crystal & symmetry & method & remark & cell volume per atom [A^3/atom] \\
\hline
MgCd2Te2Se & P1 & HSE06 & - & 32.4 \\
Cd4Au4InSn3 & P-43m & r2SCAN & - & 23.4 \\
Nb$_{3}$VMo$_{2}$Si$_{4}$ & Amm2 & HISS & - & 14.5 \\
SrCoGe$_{2}$O$_{6}$ & C2/c & r2SCAN & - & 12.5 \\
LuHOSe & P21/m & r2SCAN & - & 15.9 \\
La$_{2}$Ru$_{2}$Al & C2/c & TM & - & 21.6 \\
Pb$_{5}$SnS$_{6}$ & C2/m & r2SCAN+rVV10 & - & 25.9 \\
ZnCd$_{3}$Se$_{8}$ & R$\bar{3}$ & PBEsol & - & 23.0 \\
MgGaAlS3Se & P1 & PBEsol & - & 22.5 \\
full-Heusler MgPd$_{2}$Sb & - & PBEsol & - & 16.8 \\
Nb$_{4}$B$_{2}$SnS & Amm2 & r2SCAN & - & 15.3 \\
U$_{2}$Ir$_{2}$Sn & P4/mbm & rVV10 & doubtful & 21.7 \\
Ba4Ru4AsP3 & I4mm & PBEsol & - & 26.6 \\
FeCo$_{4}$Pd$_{4}$Pt & Pmm2 & PET-OMat-S (machine-learned potential) & - & 13.4 \\
HgZnS$_{2}$ & Cm & r2SCAN & - & 22.5 \\
Hg$_{2}$Zn$_{2}$STe$_{3}$ & Cm & r2SCAN+D4 & - & 29.1 \\